Calculations on C9H15NO3 in P2_1 with r2SCAN+rVV10 yield a me* (DOS) of 13 mₑ, a NC (300 K) of 1.2e+21 per cm³, an energy separation to the next conduction band of 0.00 eV, a valence-band hole effective mass of 22 mₑ, a mdh* of 19 mₑ and an effective density of states in the valence band at 300 K of 2e+21 per cm³.